Calculated properties

1. triclinic C5H9NO6S (P-1), +3% uniaxial strain along [001]: HSE06+D3 calculated band gap 4.61 eV